Computed values

Ca$_4$SnS$_5$ (#139)
functional: DFT (r2SCAN)
remark: has imaginary modes; without LO-TO splitting
highest zone-center phonon frequency: 296 cm-1

CaAg$_2$S$_2$ (#164)
functional: DFT (r2SCAN)
remark: without LO-TO splitting
highest zone-center phonon frequency: 259 cm-1

antiferroelectric KCN
functional: DFT (r2SCAN)
remark: without LO-TO splitting
highest zone-center phonon frequency: 2141 cm-1

CaGe$_2$VO$_7$ (#5)
functional: r²SCAN+U
remark: without LO-TO splitting
highest zone-center phonon frequency: 873 cm-1

MnScF$_7$ (#4)
functional: r²SCAN+U
remark: without LO-TO splitting
highest zone-center phonon frequency: 708 cm-1

KMnP (#129)
functional: r²SCAN+rVV10
remark: without LO-TO splitting
highest zone-center phonon frequency: 297 cm-1

La$_2$CuPdO$_6$ (#14)
functional: PBEsol+U
remark: without LO-TO splitting
highest zone-center phonon frequency: 593 cm-1

Lu2NiMnO6 (P21/c)
functional: r²SCAN+U
remark: without LO-TO splitting
highest zone-center phonon frequency: 647 cm-1

MnW(PO$_4$)$_2$ (#11)
functional: r²SCAN+U
remark: without LO-TO splitting
highest zone-center phonon frequency: 1261 cm-1

TiSn$_4$O$_{10}$ (#2)
functional: DFT (r2SCAN)
remark: without LO-TO splitting
highest zone-center phonon frequency: 770 cm-1

RbLiBr$_2$ (#63)
functional: r²SCAN+rVV10
remark: has imaginary modes; without LO-TO splitting
highest zone-center phonon frequency: 360 cm-1

CaLa$_2$ZrO$_6$ (#146)
functional: DFT (r2SCAN)
remark: without LO-TO splitting
highest zone-center phonon frequency: 651 cm-1

CuGaSeS (#24)
functional: DFT (r2SCAN)
remark: without LO-TO splitting
highest zone-center phonon frequency: 334 cm-1

YIrSn (#62)
functional: DFT (r2SCAN)
remark: without LO-TO splitting
highest zone-center phonon frequency: 196 cm-1

Zn$_2$In$_2$S$_5$ (#186)
functional: r²SCAN+rVV10
remark: without LO-TO splitting
highest zone-center phonon frequency: 410 cm-1

Ni9O10 (P-1)
functional: r²SCAN+U
remark: without LO-TO splitting
highest zone-center phonon frequency: 561 cm-1